Computed values

Within RPBE//rev-vdW-DF2, the reaction Ru(acac)(CO)2* → Ru(acac)(CO)* + CO* on Ru(10-15) (acac: acetylacetonate) (remark: the barrier may be too low, as DFT didn't follow the whole path) is found to have an activation barrier from the adsorbed reactant of 0.68 eV. Within RPBE//rev-vdW-DF2, MoO(C6H6)(a) → Mo(C6H6)(a) + O(a) on the Mo(110) facet (remark: the saddle has no imaginary mode on a rigid slab; the barrier may be too low, as DFT didn't follow the whole path) is found to have an activation barrier from the adsorbed reactant of 0.80 eV.